Simulation summary

1. thermal atomic layer deposition of Ir on Ir(111) using IrCl3, O2 and NH3, pulsed in that order, doses: 10 Pa for 2 s then 100 Pa for 10 s then 100 Pa for 10 s, with 5 s purges: a mean-field microkinetic model on optB88-vdW//rev-vdW-DF2 (worse than guessing on published processes) (remark: this model missed its lab check; unlimited, CVD-like growth from an endless supply of gas, with solid IrO2 favoured) net Ir deposition per ALD cycle at 300 °C 21 atoms/nm²
2. IrSi growth on Si-terminated IrSi(011) (unit cell with b < a < c) by thermal ALD with Ir(CH2CHCH2)(CO)3 dosed first and SiH3N(CH3)2 second, doses: 10 Pa for 2 s then 100 Pa for 10 s, with 5 s purges: a mean-field microkinetic model on RPBE//rev-vdW-DF2 (worse than guessing on published processes) (remark: this model missed its lab check; growth from the precursor alone may be false; the model has no sink for the precursor's carbon, so any that stays limits growth; self-limited growth, with solid C favoured; not yet steady) net Ir deposition per ALD cycle at 200 °C 0.50 atoms/nm², net Si deposition per ALD cycle at 200 °C 0.69 atoms/nm²